Simulation summary

crystal; symmetry; functional; result
BaAu2Se2; I4_1/amd, no. 141; r2SCAN+rVV10; "electron density-of-states effective mass 0.72 m₀; CB effective density of states at 300 K 1.5e+19 cm^-3; energy distance from the lowest conduction band to the next 0.00 eV; hole effective mass 0.70 m₀; density-of-states mass m_d* for holes 1.2 m₀; effective density of states for holes at T = 300 K 3.5e+19 cm^-3"
CsGeON; Pca21; r2SCAN; "electron density-of-states effective mass 0.35 m₀; CB effective density of states at 300 K 5.3e+18 cm^-3; energy distance from the lowest conduction band to the next 1.25 eV; hole effective mass 4.4 m₀; density-of-states mass m_d* for holes 6.9 m₀; effective density of states for holes at T = 300 K 4.5e+20 cm^-3"
Ba3U2P2O5; I4/mmm, no. 139; r2SCAN; "electron density-of-states effective mass 3.7 m₀; CB effective density of states at 300 K 1.8e+20 cm^-3; energy separation to the next conduction band of the same spin 0.00 eV; hole effective mass 0.70 m₀; density-of-states mass m_d* for holes 2.7 m₀; effective density of states for holes at T = 300 K 1.1e+20 cm^-3"
Mn3O4F2; Cm, no. 8; r2SCAN+U; "electron density-of-states effective mass 4.9 m₀; CB effective density of states at 300 K 2.8e+20 cm^-3; energy separation to the next conduction band of the same spin 0.25 eV; hole effective mass 6.4 m₀; density-of-states mass m_d* for holes 9.6 m₀; effective density of states for holes at T = 300 K 7.5e+20 cm^-3"
FrScS2; R-3m; r2SCAN+rVV10; "electron density-of-states effective mass 1.3 m₀; CB effective density of states at 300 K 3.7e+19 cm^-3; energy distance from the lowest conduction band to the next 1.57 eV; hole effective mass 0.91 m₀; density-of-states mass m_d* for holes 1.3 m₀; effective density of states for holes at T = 300 K 3.6e+19 cm^-3"
Ba3Ga2O6; I4/mmm; r2SCAN; "electron density-of-states effective mass 0.46 m₀; CB effective density of states at 300 K 7.7e+18 cm^-3; energy distance from the lowest conduction band to the next 1.18 eV; hole effective mass 1.5 m₀; density-of-states mass m_d* for holes 2.7 m₀; effective density of states for holes at T = 300 K 1.1e+20 cm^-3"
Sr2NbWO6; Fm-3m, no. 225; r2SCAN+U; "electron density-of-states effective mass 1.5 m₀; CB effective density of states at 300 K 4.7e+19 cm^-3; energy separation to the next conduction band of the same spin 0.74 eV; hole effective mass 1.4 m₀; density-of-states mass m_d* for holes 2.9 m₀; effective density of states for holes at T = 300 K 1.2e+20 cm^-3"
AgNi2RuO6; R3, no. 146; r2SCAN+U; "electron density-of-states effective mass 3.7 m₀; CB effective density of states at 300 K 1.8e+20 cm^-3; energy separation to the next conduction band of the same spin 0.23 eV; separation between the spin-up and spin-down conduction band minima 0.53 eV; hole effective mass 1.7 m₀; density-of-states mass m_d* for holes 3.8 m₀"
TlSe-type TlInSe2; -; r2SCAN+rVV10; "electron density-of-states effective mass 0.43 m₀; CB effective density of states at 300 K 7e+18 cm^-3; energy distance from the lowest conduction band to the next 1.43 eV; hole effective mass 0.48 m₀; density-of-states mass m_d* for holes 0.59 m₀; effective density of states for holes at T = 300 K 1.1e+19 cm^-3"
Sr3CaBi2; Ibam; r2SCAN+rVV10; "electron density-of-states effective mass 1.0 m₀; CB effective density of states at 300 K 2.7e+19 cm^-3; energy separation to the next conduction band of the same spin 0.00 eV; hole effective mass 0.64 m₀; density-of-states mass m_d* for holes 1.6 m₀; effective density of states for holes at T = 300 K 5e+19 cm^-3"
Rb4Cd3Cl10; I4/mmm, no. 139; r2SCAN+rVV10; "electron density-of-states effective mass 0.53 m₀; CB effective density of states at 300 K 9.8e+18 cm^-3; energy distance from the lowest conduction band to the next 0.73 eV; hole effective mass 1.5 m₀; density-of-states mass m_d* for holes 2.7 m₀; effective density of states for holes at T = 300 K 1.1e+20 cm^-3"
Cu2NiGeS4; C2, no. 5; r2SCAN; "electron density-of-states effective mass 3.3 m₀; CB effective density of states at 300 K 1.5e+20 cm^-3; energy separation to the next conduction band of the same spin 0.01 eV; hole effective mass 1.6 m₀; density-of-states mass m_d* for holes 2.0 m₀; effective density of states for holes at T = 300 K 7.1e+19 cm^-3"
TaNS; R-3m; r2SCAN+rVV10; "electron density-of-states effective mass 2.0 m₀; CB effective density of states at 300 K 7.2e+19 cm^-3; energy distance from the lowest conduction band to the next 0.00 eV; hole effective mass 1.1 m₀; density-of-states mass m_d* for holes 3.2 m₀; effective density of states for holes at T = 300 K 1.4e+20 cm^-3"
ordered Rb0.5Na0.5I; R-3m, no. 166; r2SCAN+rVV10; "electron density-of-states effective mass 0.31 m₀; CB effective density of states at 300 K 4.4e+18 cm^-3; energy distance from the lowest conduction band to the next 1.42 eV; hole effective mass 2.7 m₀; density-of-states mass m_d* for holes 5.0 m₀; effective density of states for holes at T = 300 K 2.8e+20 cm^-3"
C24H20N4O4; P-1, no. 2; r2SCAN+rVV10; "electron density-of-states effective mass 5.4 m₀; CB effective density of states at 300 K 3.2e+20 cm^-3; energy distance from the lowest conduction band to the next 0.17 eV; hole effective mass 2.4 m₀; density-of-states mass m_d* for holes 4.3 m₀; effective density of states for holes at T = 300 K 2.3e+20 cm^-3"
C10H7BrClNO; P-1, no. 2; r2SCAN+rVV10; "electron density-of-states effective mass 6.6 m₀; CB effective density of states at 300 K 4.3e+20 cm^-3; energy distance from the lowest conduction band to the next 0.03 eV; hole effective mass 15 m₀; density-of-states mass m_d* for holes 9.2 m₀; effective density of states for holes at T = 300 K 7e+20 cm^-3"
CeSe2Cl2; C2/m, no. 12; r2SCAN+rVV10; "electron density-of-states effective mass 28 m₀; CB effective density of states at 300 K 3.7e+21 cm^-3; energy distance from the lowest conduction band to the next 0.05 eV; hole effective mass 2.4 m₀; in-plane hole effective mass m*_h,∥ 4.6 m₀; density-of-states mass m_d* for holes 8.1 m₀"
Mg2C3; Pnnm, no. 58; r2SCAN; "electron density-of-states effective mass 0.92 m₀; CB effective density of states at 300 K 2.2e+19 cm^-3; energy distance from the lowest conduction band to the next 0.00 eV; hole effective mass 1.2 m₀; density-of-states mass m_d* for holes 2.9 m₀; effective density of states for holes at T = 300 K 1.2e+20 cm^-3"
NaMg3(HAsO4)2(AsO4); C2/c; r2SCAN; "electron density-of-states effective mass 0.44 m₀; CB effective density of states at 300 K 7.3e+18 cm^-3; energy distance from the lowest conduction band to the next 1.74 eV; hole effective mass 5.4 m₀; density-of-states mass m_d* for holes 7.0 m₀; effective density of states for holes at T = 300 K 4.6e+20 cm^-3"
C16H13BrN2O4S; P-1, no. 2; r2SCAN+rVV10; "electron density-of-states effective mass 4.3 m₀; CB effective density of states at 300 K 2.3e+20 cm^-3; energy distance from the lowest conduction band to the next 0.12 eV; hole effective mass 3.2 m₀; density-of-states mass m_d* for holes 4.3 m₀; effective density of states for holes at T = 300 K 2.2e+20 cm^-3"
CuGaF5; Immm, no. 71; r2SCAN; "electron density-of-states effective mass 10 m₀; CB effective density of states at 300 K 7.9e+20 cm^-3; energy separation to the next conduction band of the same spin 3.91 eV; hole effective mass 8.6 m₀; density-of-states mass m_d* for holes 25 m₀; effective density of states for holes at T = 300 K 3.1e+21 cm^-3"
PmLuSe3; Cmcm; r2SCAN+rVV10; "electron density-of-states effective mass 0.61 m₀; CB effective density of states at 300 K 1.2e+19 cm^-3; energy distance from the lowest conduction band to the next 0.74 eV; hole effective mass 0.59 m₀; density-of-states mass m_d* for holes 0.71 m₀; effective density of states for holes at T = 300 K 1.5e+19 cm^-3"
Rb2Sn(OH)6; R-3, no. 148; r2SCAN; "electron density-of-states effective mass 0.43 m₀; CB effective density of states at 300 K 7e+18 cm^-3; energy distance from the lowest conduction band to the next 3.43 eV; hole effective mass 10 m₀; density-of-states mass m_d* for holes 21 m₀; effective density of states for holes at T = 300 K 2.4e+21 cm^-3"
La9In5S21; R3, no. 146; r2SCAN; "electron density-of-states effective mass 3.6 m₀; CB effective density of states at 300 K 1.7e+20 cm^-3; energy distance from the lowest conduction band to the next 0.03 eV; hole effective mass 1.1 m₀; density-of-states mass m_d* for holes 1.4 m₀; effective density of states for holes at T = 300 K 4.1e+19 cm^-3"